Calculated properties

CaScCu₄ (space group #216) by r2SCAN meta-GGA => minimum Cu–Cu interatomic distance 2.55 angstrom, Ca–Cu nearest-neighbor distance 3.00 angstrom, Sc–Cu nearest-neighbor distance 3.00 angstrom
BaRh4Se8 (space group C2/m) by r²SCAN shifted to the HSE06 gap => refractive index at 6° from [001] at a wavelength of 589 nm 4.20, n (E ∥ b, λ = 589 nm) 4.83, refractive index (589 nm, nearly ⊥ bc plane) 5.29
NbRhZn₂ (space group #59) by r2SCAN meta-GGA => hyperbolic window width 0.00 eV, average interband ε₂ between 800 and 2500 nm 38
Ca₂IrPd₃Ge₄ (space group #115) by r2SCAN meta-GGA (remark: metallic, and in good metals electrons carry most of the heat) => K/G 2.75, longitudinal sound velocity 4.54 km/s, transverse sound velocity 2.25 km/s, mean sound velocity vm 2.52 km/s, Debye temperature 284 K, minimum lattice thermal conductivity κ_min 0.72 W m⁻¹ K⁻¹